First-principles data

B$_2$H$_6$ on rutile TiO$_2$(110) with a chlorinated surface of 2.6 terminal and 2.6 bridging Cl per nm², coverage 0.87 per nm², reacted: split into B2H5 (on O) and H (on O), 1 B-H bond opened / HSE06-D3//r²SCAN+rVV10 (remark: not checked against measurements; depends on the slab's thickness; other products may be lower) / energy change on reactive adsorption of the gas-phase molecule (negative if exothermic): -1.06 eV